Computed values

In experiments on Ca3Si2O6(OH)2·2H2O (Cc), the refractive index is 1.62 (afwillite, powder, mean index). When Ca3Si2O6(OH)2·2H2O (Cc) is calculated with hybrid DFT (HSE06), the ε∞ is 2.61, the refractive index n is 1.62, the birefringence Δn is 0.016, the normal-incidence reflectance below the band gap is 0.055 and the clamped-ion polarisability is 17.8 Å³ per formula unit. When Sr₃Mg₂Cu₂P₄ (P3̄m1) (temperature: 300 K) is calculated with DFT (r2SCAN), the cubic force at classical thermal amplitudes (% of harmonic) is 19, the percentage share of four-phonon interactions in the scattering of heat-conducting phonons is 6 and the Wigner coherence term as a percentage of total κL is 4.